With r2SCAN, we obtain for the (110) surface of Ti2InGa (P4/mmm) (6.1 Å film) a work function of 4.2 eV.
With r2SCAN, we obtain for ZnCd4SeTe4 (R3m) a volume of 33 Å³/atom.
With rev-vdW-DF2, we obtain for a neutral In vacancy (site 1 of 2) in CaIn6Ga (P4/mmm) (32-atom cell) a density of states within about 0.4 eV of the Fermi level of 0.481 states/eV per atom.
With HISS, we obtain for a (100)-oriented surface of Sr3NaSb2H (Immm) (11.8 Å thick film) a work function of 3.3 eV.
With HSE06, we obtain for a neutral Pd monovacancy (VPd) in intermetallic Mg2PdZn5 (I4/mmm) (32-atom host supercell) a density of states within about 0.4 eV of the Fermi level of 0.270 states/eV per atom.
Calculations on a (110)-oriented surface of intermetallic TiIr8 (I4/mmm) (23.0 Å thick film) with OFR2 (remark: doubtful: it includes the strain energy of another functional's geometry) yield a surface energy of 3.0 J/m2.
Calculations on a (10-11)-oriented surface of barium silicide BaSi2 (P6/mmm) (17.3 Å thick film) with r2SCAN yield a work function of 3.1 eV.
Calculations on a (100)-oriented surface of intermetallic ScMo5 (C2/m) (4.8 Å thick film) with r2SCAN yield a surface energy of 3.4 J/m2.
With PBEsol, we obtain for Ru2LaGeN (Cmcm) an elastic Debye temperature of 374.1 K.
Calculations on Ta2NbB4 (P1) with RPA@r2SCAN yield an energy of mixing from Ta3B4 and Nb3B4 in the Immm structure of 2.276 meV/atom.
With PET-OMAD-S (machine-learned potential), we obtain for intermetallic NbRh5 (Cmmm) a shear modulus (Hill average) of 150.7 GPa, a Young's modulus (Hill average) of 380.6 GPa, a Poisson's ratio (Hill average) of 0.263, a longitudinal speed of sound in a polycrystal of 6.245 km/s, a transverse speed of sound in a polycrystal of 3.542 km/s and an elastic Debye temperature of 486.5 K.
With r2SCAN, we obtain for the titanium palladium nitride Ti2PdN (P6_3/mmc) a density of states within about 0.2 eV of the Fermi level of 0.755 states/eV per atom.
With TM, we obtain for a (11-20)-oriented surface of Cd3Mg2STe4 (R3m) (6.7 Å thick film) a calculated smallest direct gap of 2.037 eV.
With PBEsol, we obtain for a neutral Sc monovacancy (VSc) (site 2 of 2) in Sc3SiSe2 (C2/c) (36-atom host supercell) a density of states within about 0.4 eV of the Fermi level of 0.287 states/eV per atom.
With r2SCAN+D3(BJ), we obtain for Mg-site Ga (GaMg) in LaMgNO (Pca2_1) (1 of 8 replaced) a substitution energy of 2.2 eV.
With r2SCAN, we obtain for a (110)-oriented surface of intermetallic Zr4Zn3Al (P4/mmm) (8.6 Å thick film) a mean distance to the nearest neighbour of 2.853 Å, a distance between the film's outermost nuclei of 6.683 Å and a shortest distance between two atoms of 2.805 Å.